Simulation summary

| formula | space group | system | theory | magnetic moment [μB/atom] |
|---|---|---|---|---|
| Mn2RuAuSb2 | P-4m2 | +3% uniaxial strain along [110], other dimensions held | LDA | 1.2 |
| BaTaCoO6 | P312 | keeping the BaTaRhO6 lattice | LDA | 0.2 |
| HfFe4Al8 | I4/mmm | pressure: 2.5 GPa | LDA | 0.3 |
| FePt3Ni12 | P4/mmm | pressure: 8 GPa | MGGAC | 0.8 |
| Co3Ni2AgIn2 | R3m | - | optB88-vdW | 0.6 |
| Co3CuInBi | P3m1 | - | PBEsol+SOC | 0.2 |
| Sc3Ag3VTe8 | R-3m | at 6 GPa | N12 | 0.1 |
| NdCu2GeP | I4mm | - | r2SCAN | 0.7 |